Task: estimate the r²SCAN+rVV10 result for SnCdCu$_2$Te$_3$Se in Cm (remark: without LO-TO splitting).
Answer: highest zone-center phonon frequency 208 cm⁻¹

Q: What does DFT-r2SCAN give for NbNiAs in Pnma?
A: The phonon energy below which half of the resistivity at 77 K lies is 15 meV.

Task: estimate the DFT-r2SCAN result for InTaO$_4$ (indium tantalate) in C2/m (temp. 300 K).
Answer: median speed (heat carriers along the worst direction) 1.9 km/s and median lifetime (heat carriers along the worst direction) 14 ps

Q: What does HSE06 + spin-orbit coupling give for holes in Cr$_2$BiAgO$_8$ in I$\bar{4}$ (remark: The holes are so heavy that they may hop rather than move in bands, which the calculation assumes)?
A: The Seebeck coefficient at 300 K (doping 1e+18 per cm³) is 754 μV/K, the Seebeck coefficient at 300 K (doping 1e+19 per cm³) is 556 μV/K, the Seebeck coefficient at 300 K (doping 1e+20 per cm³) is 358 μV/K and the Seebeck coefficient at 300 K (doping 1e+21 per cm³) is 167 μV/K.